First-principles data

r2SCAN meta-GGA gives InGa₇N₈ (space group Cm) a magnetization M of 0.0 μ_B/atom.
DFT (PBEsol) gives NbNiB₃ (space group Cmcm) an atomic volume of 9 Å³/atom.
r2SCAN+U gives Fe₇Ga(PO₄)₈(001) surface (space group P1) a specific surface energy of 0.7 J/m2.
r2SCAN+rVV10 gives MgCdTe₂ (space group P4̄m2) a donor level depth E_C − E_D (hydrogenic model) of 30.1 meV, a donor Bohr radius of 27.6 angstrom and an ε_static (point-charge screening) of 8.7.
r2SCAN+U gives La₆MoO₁₂ (space group R3̄) a mass density of 6.12 g/cc and an energy above the convex hull of competing phases of 5 meV atom⁻¹.
r2SCAN meta-GGA predicts that BaLa2Te4 (space group Pnma) has a compression modulus of 34 GPa.
the study of adsorption in HSE06 (starting from r2SCAN's structures) predicts that SrAgSb(101̄2) surface (space group P6₃/mmc) has a DFT-HSE06 adsorption energy of atomic oxygen of 0.35 eV.
r2SCAN meta-GGA gives an interstitial Ag atom in Cd₃Zn₂TeSe₄ (space group Imm2) (remark: may include the filling of a band) a binding energy of a single interstitial Ag atom of -1.93 eV.
r2SCAN meta-GGA gives Ga₁₆RhSn₇O₃₂(112̄) surface (space group Cm) a specific surface energy of 1.0 J/m2.
r2SCAN meta-GGA gives the (310) surface of LiHf4N5 (space group I4/m) a workfunction of 2.1 eV.
r2SCAN meta-GGA predicts that InGa₂N₃ (space group Cmc2₁) has a modulus of elasticity in shear of 90 GPa and a Young's modulus of 232 GPa.
r2SCAN meta-GGA gives Ba₂₄Zr₅RuO₃₆(011̄1) surface (space group P3̄) a specific surface energy of 0.8 J/m2.